Calculated properties

Calculations on the gas-phase reaction Pt(acac)2 + SiHCl3 → Pt(SiCl3)(acac) + Hacac (Hacac: acetylacetone (enol), acac: acetylacetonate) with ωB97X-D3(BJ) yield a transition-state entropy at 298 K and 1 bar (relative to the separated reactants, singlet path, step 2 of 2) of -157.0 J/(mol K) and a zero-point contribution to the transition-state enthalpy (relative to the separated reactants, singlet path, step 2 of 2) of -3.4 kJ/mol.

With r2SCAN+rVV10, we obtain for a Cl atom (in Cl3HMoO; bonded to Mo) of the adsorbed product of the step O-MoCl4* + H2O → O-MoCl3(OH)* + HCl (earlier: MoCl5 binds at O-H and loses Cl as HCl) on HfO2(-111) (monoclinic, hydroxylated, 2.3 terminal OH nm⁻² + 2.3 bridging OH nm⁻²) (at a coverage of 0.76/nm²) (remark: the product may have lower forms) a bond length Cl-Mo of 2.31 Å and a height above the adsorbate-free surface's top heavy atom of 3.1 Å.